Computed values

formula, method, calculated direct band gap [eV], expt.
sphalerite (zinc monosulfide), PW91, 2.161, band gap = 3.6 eV (sphalerite)